W [Pm-3n], V substituting for W (12-fold site), 1 in 32; AM05; DOS within ~0.4 eV of EF: 0.433 states/eV per atom